First-principles data

- NbTl2KSe4 [I-42m]: PBEsol formation enthalpy -0.70 eV atom⁻¹
- ordered Mg0.25Cd0.75Se0.25Te0.75 [P3m1]: PBEsol+D3(BJ) formation enthalpy -0.43 eV atom⁻¹